DFT results

crystal, space group, method, remark, energy of mixing from Ba4Hg2AsP3 and Ba4Zn2AsP3 in the P1 structure [meV/atom]
Ba8ZnHg3As2P6, P1, r²SCAN, doubtful: it includes the strain energy of another functional's geometry, 4.162